Computed values

Q: What does r2SCAN+rVV10 give for SnBr₂ (Pnma)?
A: The atomic volume is 34.3 A^3/atom.